With r2SCAN, we obtain for H-LaBO3 (P21/m) a cv at 298 K of 0.423 J/(g K). With r2SCAN+rVV10, we obtain for In2SiF6 (Fmmm) a cv at 298 K of 0.486 J/(g K). Calculations on Tb2Cu(SO4)2(TeO3)2 (P-1) with r2SCAN yield a cv at 298 K of 0.401 J/(g K). Calculations on KBaPO4 (Pnma) with r2SCAN yield a cv at 298 K of 0.474 J/(g K). With r2SCAN, we obtain for Pr2O2S (P-3m1) a cv at 298 K of 0.312 J/(g K). With r2SCAN, we obtain for FeAsP (P21/c) a cv at 298 K of 0.394 J/(g K). Calculations on Fe2(SeO4)3 (R-3) with r2SCAN+U yield a cv at 298 K of 0.567 J/(g K). With r2SCAN, we obtain for Ca2ZnAs2 (Cmc21) a cv at 298 K of 0.401 J/(g K). With r2SCAN, we obtain for CdZn4Se5 (R3m) a cv at 298 K of 0.309 J/(g K). Calculations on Mg2MoO4(SeO3) (P21) with r2SCAN yield a cv at 298 K of 0.600 J/(g K). Calculations on CuS2O5 (C2/c) with r2SCAN+rVV10 yield a cv at 298 K of 0.675 J/(g K). With r2SCAN, we obtain for LuCuO2 (R-3m) a cv at 298 K of 0.300 J/(g K).